Calculations on BaFe2Si (space group P63/mmc) with MACE-MPA-0 (machine-learned potential) yield a K_0 of 73 GPa.

Calculations on MoCoSi4 (space group R-3m) with MACE-MPA-0 (machine-learned potential) yield a K_0 of 141 GPa.